Computed values

- V (#229): DFT-LDA highest Γ-point phonon frequency of the simulation cell 272.2 cm-1, Poisson's ratio νH in the Hill approximation 0.438, longitudinal wave velocity of the polycrystalline aggregate 6.037 km s⁻¹, transverse wave speed cT in a polycrystalline solid 2.009 km s⁻¹, elastic Debye temperature θD 293.0 K [experiment: Poisson's ratio = 0.358, longitudinal speed of sound = 6023 m/s (293 K), transverse speed of sound = 2774 m/s, or 2.774 km/s (293 K), Debye temperature = 380 K (low-temperature value)]